Calculated properties

Compound & System & Functional & Remark & Result \\
\hline
N-on-O substitutional defect near the amorphous SiO2/amorphous InGaZnO4 heterointerface & 6.5 Å into the amorphous InGaZnO4 from interface 1 & DFT-r2SCAN & one site in one model; one charge is only metastable; the glass itself may hold the carrier; includes a wider rearrangement of the stack; an unsure charge correction; the same calculation in HSE06 missed its lab check & E(+4/+3) − EV, with EV of amorphous InGaZnO4 1.85 eV \\
C on O's site near the interface of amorphous Al2O3 on amorphous InGaZnO4 & 2.8 Å into the amorphous InGaZnO4 from interface 1 & TASK & one site in one model; the glass itself may hold the carrier; includes a wider rearrangement of the stack; an unsure charge correction; the same calculation in HSE06 missed its lab check & E(+6/+4) − EV, with EV of amorphous InGaZnO4 1.83 eV \\
near-interfacial V_O defect with one H atom added, a-HfO2 on a-InGaZnO4 & 6.3 Å into the amorphous InGaZnO4 from interface 1 & HISS & one site in one model; a metastable level in HSE06; the glass itself may hold the carrier; the passivant doesn't stay bonded at the defect; includes a wider rearrangement of the stack; its depth differs with its charge; the same calculation in HSE06 missed its lab check & E(+3/+2) − EV, with EV of amorphous InGaZnO4 3.50 eV \\